Computed values

Formula, Method, Nearest-neighbour Ir–Ir spacing (minimum) [Å]
Σ55 (9-52)[11-2] symmetric tilt grain boundary in fcc Ir, r2SCAN meta-GGA, 2.48